amorphous InGaZnO4 (cooled at 3 K/ps), Ga atom (bonded to 4 O; 3.76 Å from the defect) at an O vacancy holding one H (charge +1; as H on metal; the missing O was bonded to 2 In, 1 Ga and 1 Zn; nearest metals In at 2.1 Å, Zn at 2.2 Å, Ga at 2.2 Å, In at 2.8 Å and Ga at 3.3 Å)
functional: r²SCAN
remark: not checked against measurements; a learned potential made the glass; includes a lasting rearrangement of the glass; without the cell's charged background, about 0.2 eV higher per unit of positive charge; with the core hole its sign may differ
Ga 1s XPS binding energy shift (initial-state approximation) referenced to the mean of all Ga sites in the defect-free film: 0.01 eV
initial-state Ga 1s core-level binding energy shift relative to the same atom in the defect-free structure: -0.07 eV